Crystal, Symmetry, Case, Theory, Result
Ba2PtO4, Cmmm, -, SG4, frequency of the lowest Γ-point optical mode (negative values denote imaginary frequencies) 63.26 1/cm
SrAgPt₂Sn, "I4̄m2, #119", -, PET-MAD-S 1.6 (machine-learned potential), frequency of the lowest Γ-point optical mode (negative values denote imaginary frequencies) 64.29 1/cm
TiS2, Pca21, -, MACE-MPA-0 (machine-learned potential), frequency of the lowest Γ-point optical mode (negative values denote imaginary frequencies) 98.69 1/cm
Sc2Te, I4/mmm, +1.5% biaxial strain in the (001) plane, HSE06, frequency of the lowest Γ-point optical mode (negative values denote imaginary frequencies) 88.19 1/cm
In₂GaBi₃, "Cm, #8", -, r²SCAN, frequency of the lowest Γ-point optical mode (negative values denote imaginary frequencies) 26.17 1/cm
CdAl4As4S, R3m, -, GGA-PBEsol, "frequency of the lowest Γ-point optical mode (negative values denote imaginary frequencies) 38.67 1/cm; average lattice thermal conductivity at 300 K 16.43 W m-1 K-1; κph(300 K) perpendicular to the c axis 20.89 W m-1 K-1; κl,avg (300 K, no isotope scattering) 16.65 W m-1 K-1"
ordered PbSe₀.₇₅Te₀.₂₅, "R3̄m, #166", -, GGA-PBEsol, frequency of the lowest Γ-point optical mode (negative values denote imaginary frequencies) 37.62 1/cm
Sb₄O₇, "P1̄, #2", -, GGA-PBEsol, frequency of the lowest Γ-point optical mode (negative values denote imaginary frequencies) 51.11 1/cm; average high-frequency dielectric constant 5.558; polarization-averaged long-wavelength refractive index 2.357
Ag₂ZnSnS₄, "Pc, #7", "under biaxial strain of +1.5% in the (001) plane, other dimensions fixed", GGA-PBEsol, frequency of the lowest Γ-point optical mode (negative values denote imaginary frequencies) 38.75 1/cm
ordered Ba₀.₅Sr₀.₅O₂, "Cmmm, #65", "(100) biaxial strain, ε = -0.5%", r2SCAN+D4, frequency of the lowest Γ-point optical mode (negative values denote imaginary frequencies) -91.75 1/cm; average high-frequency dielectric constant 3.256; polarization-averaged long-wavelength refractive index 1.804
CsRb₂P, "Fm3̄m, #225", -, GGA-PBEsol, frequency of the lowest Γ-point optical mode (negative values denote imaginary frequencies) 57.17 1/cm; birefringence (ne − no) 0.000
Ru3Zn2Si, Cmmm, on the lattice of Ru3Al2Si, SevenNet-l3i5 (machine-learned potential), frequency of the lowest Γ-point optical mode (negative values denote imaginary frequencies) 58.83 1/cm